SnGeBi4Te8 (C2/m), sheet, 2 layers
functional: vdW-DF-C09
electron affinity: 4.49 eV

potassium phosphide (K3P) (P63/mmc), (0001) surface plane, d_slab = 5.1 Å
functional: DFT (PBE)
electron affinity: 1.83 eV

Cd2MgSeTe2(11-20) surface (P3m1), d_slab = 8.9 Å
functional: DFT (r2SCAN)
electron affinity: 3.59 eV

Ga3AsP2 (Cmc21), (100) surface, 17.5 Å film
functional: HSE06@PBE
electron affinity: 3.62 eV